First-principles data

Dicarbonyl(methylcyclopentadienyl)(nitrosyl)molybdenum adsorbed on amorphous SiO2 with 4.1 OH per nm² (1.45 nm² cell, gas at 10 Pa) was studied in transition-state theory on rev-vdW-DF2//r²SCAN+rVV10 (remark: not checked against measurements; one patch of a glass that a learned potential made; the slab has a lower form), where its lg θeq for molecular adsorption at 250 °C, with no reactions considered equals -6.1.
Within transition-state theory on rev-vdW-DF2//r²SCAN+rVV10, MoO2Cl2 adsorbed on a full inhibitor layer of ethanol (bound by EtOH → C2H5O* + H*; 5.1 per nm²) on bare TiSi2 (C54) (001) (1.57 nm² periodic slab, gas held at 10 Pa) (remark: not checked against measurements; it binds more strongly between the inhibitors; rates may be too high at low temperature; the slab has a lower form; with estimated vibrations) is found to have a lg θeq for molecular adsorption at 400 °C, with no reactions considered of -9.3.
HfCl4 adsorbed on a full inhibitor layer of 2,2,6,6-tetramethyl-3,5-heptanedione (enol) (bound by Hthd + OH* → C11H19O2* + H2O; 1.7 per nm²) on a-HfO2 with an OH site density of 6.7 sites/nm² (1.19 nm² periodic slab, gas held at 10 Pa) was studied in transition-state theory on rev-vdW-DF2//r²SCAN+rVV10 (remark: not checked against measurements; one patch of a glass that a learned potential made; with estimated vibrations), where its lg θeq for molecular adsorption at 250 °C, with no reactions considered equals -10.1.
Bis(ethylcyclopentadienyl)ruthenium adsorbed on a full inhibitor layer of iodoethane (bound by EtI → C2H5* + I*; 2.7 per nm²), less one molecule per cell, on bare Cu(111) (1.48 nm² cell, gas at 10 Pa) was studied in transition-state theory on r²SCAN+rVV10 (remark: not checked against measurements; with estimated vibrations), where its lg θeq for molecular adsorption at 250 °C, with no reactions considered equals -4.4.
Tetrakis(dimethylamido)hafnium adsorbed on a full inhibitor layer of C6H6 (bound by C6H6 → C6H5* + ½ H2; 2.7 per nm²) on clean W(110) (1.48 nm² periodic slab, gas held at 10 Pa) was studied in transition-state theory on optB88-vdW//r²SCAN+rVV10 (remark: not checked against measurements; with estimated vibrations), where its lg θeq for molecular adsorption at 250 °C, with no reactions considered equals -5.7.
Bis(ethylcyclopentadienyl)ruthenium adsorbed on a full inhibitor layer of acetylacetone (enol) (bound by Hacac + OH* → C5H7O2* + H2O; 2.8 per nm²), less one molecule per cell, on Cu2O(100) with 5.6 bridging OH per nm² (a model of copper's native oxide) (1.43 nm² cell, gas at 10 Pa) was studied in transition-state theory on HSE06-D3(BJ)//r²SCAN+rVV10 (remark: not checked against measurements; with estimated vibrations), where its lg θeq for molecular adsorption at 250 °C, with no reactions considered equals -5.2.
Within transition-state theory on HSE06-D3(BJ)//r²SCAN+rVV10, H2 adsorbed on a full inhibitor layer of acetylacetone (enol) (bound by Hacac + NH2* → C5H7O2* + NH3; 3.4 per nm²) on amorphous Si3N4, surface groups: 4.3 NH2/nm² + 4.3 NH/nm² (1.16 nm² periodic slab, gas held at 10 Pa) (remark: r2SCAN+rVV10 missed its lab check on layers' densities and losses; one patch of a glass that a learned potential made; the slab has a lower form) is found to have a lg θeq for molecular adsorption at 250 °C, with no reactions considered of -7.6.
Within transition-state theory on rev-vdW-DF2//r²SCAN+rVV10, tricarbonyl(trimethylenemethane)ruthenium adsorbed on a full inhibitor layer of N,N-dimethylaniline (bound by PhNMe2 → C8H10N* + ½ H2; 2.2 per nm²), less one molecule per cell, on TiN (100), bare (1.78 nm² periodic slab, gas held at 10 Pa) (remark: not checked against measurements; its electronic state is in doubt; with estimated vibrations) is found to have a lg θeq for molecular adsorption at 250 °C, with no reactions considered of -7.3.
Within transition-state theory on r²SCAN+rVV10, (cyclopentadienyl)tris(dimethylamido)hafnium adsorbed on a full inhibitor layer of trimethylamine (bound by NMe3 → C3H8N* + ½ H2; 3.2 per nm²), less one molecule per cell, on clean Ru(0001) (1.57 nm² periodic slab, gas held at 10 Pa) (remark: not checked against measurements; with estimated vibrations) is found to have a lg θeq for molecular adsorption at 250 °C, with no reactions considered of -5.8.
Within transition-state theory on rev-vdW-DF2//r²SCAN+rVV10, MoCl5 adsorbed on a full inhibitor layer of ethanol (bound by EtOH + OH* → C2H5O* + H2O; 4.7 per nm²) on a-Ta2O5 with an OH site density of 4.7 sites/nm² (1.27 nm² periodic slab, gas held at 10 Pa) (remark: not checked against measurements; it binds more strongly between the inhibitors; one patch of a glass that a learned potential made; rates may be too high at low temperature; the slab has a lower form; with estimated vibrations) is found to have a lg θeq for molecular adsorption at 400 °C, with no reactions considered of -10.0.
Within transition-state theory on rev-vdW-DF2//r²SCAN+rVV10, bis(ethylcyclopentadienyl)ruthenium adsorbed on a full inhibitor layer of butanethiol (bound by BuSH + OH* → C4H9S* + H2O; 2.7 per nm²), less one molecule per cell, on a-TiO2 with an OH site density of 4.1 sites/nm² (1.46 nm² periodic slab, gas held at 10 Pa) (remark: not checked against measurements; one patch of a glass that a learned potential made; with estimated vibrations) is found to have a lg θeq for molecular adsorption at 250 °C, with no reactions considered of -8.1.
Bis(ethylcyclopentadienyl)ruthenium adsorbed on a full inhibitor layer of butanal (bound by butanal → C4H7O* + ½ H2; 5.9 per nm²) on bare Mo(110) (1.54 nm² cell, gas at 10 Pa) was studied in transition-state theory on optB88-vdW//r²SCAN+rVV10 (remark: not checked against measurements; with estimated vibrations), where its lg θeq for molecular adsorption at 250 °C, with no reactions considered equals -7.7.
Butanethiol adsorbed on Si(100)-(2×1), with one NH2 and one H on each dimer, and every NH2 on the same side of the row (1.18 nm² cell, gas at 10 Pa) was studied in transition-state theory on ωB97M-V//r²SCAN+rVV10 (remark: not checked against measurements), where its lg θeq for molecular adsorption at 250 °C, with no reactions considered equals -7.6.
Butanal adsorbed on model native oxide of W: a-WO3, 4.1 OH nm⁻² (1.46 nm² periodic slab, gas held at 10 Pa) was studied in transition-state theory on ωB97M-V//r²SCAN+rVV10 (remark: not checked against measurements; one patch of a glass that a learned potential made), where its lg θeq for molecular adsorption at 250 °C, with no reactions considered equals -3.9.
Within transition-state theory on rev-vdW-DF2//r²SCAN+rVV10, HfCl4 adsorbed on a full inhibitor layer of butanethiol (bound by BuSH → C4H9S* + ½ H2; 5.4 per nm²), less one molecule per cell, on bare Pt(111) (1.67 nm² cell, gas at 10 Pa) (remark: not checked against measurements; with estimated vibrations) is found to have a lg θeq for molecular adsorption at 250 °C, with no reactions considered of -10.1.
HfCl4 adsorbed on a full inhibitor layer of ethanol (bound by EtOH + OH* → C2H5O* + H2O; 4.5 per nm²) on hydroxylated monoclinic ZrO2(-111), with 4.5 bridging OH per nm² (1.33 nm² cell, gas at 10 Pa) was studied in transition-state theory on ωB97M-V//r²SCAN+rVV10 (remark: not checked against measurements; with estimated vibrations), where its lg θeq for molecular adsorption at 250 °C, with no reactions considered equals -8.4.
H2O adsorbed on a full inhibitor layer of butylphosphonic acid (bound by BuPO3H2 + OH* → PC4H10O3* + H2O; 5.4 per nm²) on amorphous Al2O3 with 7.2 OH per nm² (1.11 nm² cell, gas at 10 Pa) was studied in transition-state theory on r²SCAN+rVV10 (remark: this method missed its lab check on layers' densities and losses; one patch of a glass that a learned potential made; the reference surface relaxed to a lower form; the slab has a lower form), where its lg θeq for molecular adsorption at 250 °C, with no reactions considered equals -7.2.
Within transition-state theory on ωB97M-V//r²SCAN+rVV10, dicarbonyl(cyclopentadienyl)(ethyl)ruthenium adsorbed on AlN(0001) with 0.75 ML NH2 + 0.25 ML NH3 on the surface Al atoms (1.00 nm² periodic slab, gas held at 10 Pa) (remark: not checked against measurements; the polar slab has an unscreened field) is found to have a lg θeq for molecular adsorption at 250 °C, with no reactions considered of -7.8.
Within transition-state theory on HSE06-D3(BJ)//r²SCAN+rVV10, tricarbonyl(trimethylenemethane)ruthenium adsorbed on OH-terminated wz-CoO(0001), 5.7 bridge-bonded OH per nm², a model for cobalt's native oxide (1.40 nm² periodic slab, gas held at 10 Pa) (remark: not checked against measurements) is found to have a lg θeq for molecular adsorption at 250 °C, with no reactions considered of -7.5.
Within transition-state theory on rev-vdW-DF2//r²SCAN+rVV10, tricarbonyl(1,3-cyclohexadiene)ruthenium adsorbed on a-MoO3 with 4.1 OH/nm² (Mo native oxide model) (1.46 nm² periodic slab, gas held at 10 Pa) (remark: not checked against measurements; an electron probably moves on adsorption; one patch of a glass that a learned potential made) is found to have a lg θeq for molecular adsorption at 250 °C, with no reactions considered of -6.5.